DFT results

1. Ru3Ge4As3 (space group Im-3m, cubic): r²SCAN+rVV10 ΔEf -0.26 eV atom⁻¹
2. La2Ti2Sn2C (space group I4/mmm, tetragonal): r2SCAN meta-GGA ΔEf -0.79 eV atom⁻¹
3. Cs2SnWN4 (space group I-4, tetragonal): r²SCAN+rVV10 ΔEf -0.48 eV atom⁻¹
4. CsCuHfS3 (space group P21/m, monoclinic): r2SCAN meta-GGA ΔEf -1.48 eV atom⁻¹
5. La4Zn2O (space group I4/mmm): r²SCAN+rVV10 ΔEf -1.04 eV atom⁻¹
6. NaY3GeS3 (space group I4132): r2SCAN meta-GGA ΔEf -1.92 eV atom⁻¹
7. Bi8Mo7Se14S12 (space group P1, triclinic): r²SCAN+rVV10 ΔEf -0.69 eV atom⁻¹
8. AgAl4O7 (space group C2/m, monoclinic): DFT (PBEsol) ΔEf -2.53 eV atom⁻¹
9. La2S3 (space group Ia-3, cubic): r²SCAN+rVV10 ΔEf -2.46 eV atom⁻¹; vs experiment: La2S3 (phase not stated): formation enthalpy -306.8 kcal/mol (298 K)
10. Na2VO3 (space group Cmc21, orthorhombic): r2SCAN meta-GGA ΔEf -2.31 eV atom⁻¹
11. LiCa2Mg12Ni4AlO20 (space group C2/m, monoclinic): r²SCAN+U+rVV10 ΔEf -2.67 eV atom⁻¹
12. NiIr11PtCdSn12Bi2 (space group P3m1): r2SCAN meta-GGA ΔEf -0.21 eV atom⁻¹
13. Sc3CoSi2 (space group Pnma, orthorhombic): r2SCAN meta-GGA ΔEf -0.70 eV atom⁻¹
14. Ni2Si3P3 (space group R-3, rhombohedral): r2SCAN meta-GGA ΔEf -0.26 eV atom⁻¹
15. CsNb18V12Mo2Cr15Si8Te2 (space group P-6m2): r2SCAN meta-GGA ΔEf -0.24 eV atom⁻¹
16. Ca15Zn4BeO20 (space group P1, triclinic): r²SCANh ΔEf -2.82 eV atom⁻¹
17. In2GaAlAs4 (space group Pc): r2SCAN meta-GGA ΔEf -0.45 eV atom⁻¹
18. CuAg7In24As16Se16 (space group P-42m, tetragonal): HSEsol ΔEf -0.43 eV atom⁻¹
19. BaSrZnGaPO3 (space group P4/nmm): HSE06+D3 ΔEf -2.07 eV atom⁻¹
20. Mg12Be12Al3Si22P47 (space group P1, triclinic): LAK ΔEf -0.42 eV atom⁻¹
21. La5InN4 (space group P63/mmc, hexagonal): r2SCAN meta-GGA ΔEf -1.34 eV atom⁻¹
22. LuIr2B2 (space group I4/mmm, tetragonal): DFT (PBEsol) ΔEf -0.70 eV atom⁻¹
23. PbPtSnO6 (space group P42nm): r²SCAN+rVV10 ΔEf -1.20 eV atom⁻¹
24. Li3Mg2Be2Al3S10 (space group I-42d, tetragonal): r2SCAN meta-GGA ΔEf -1.44 eV atom⁻¹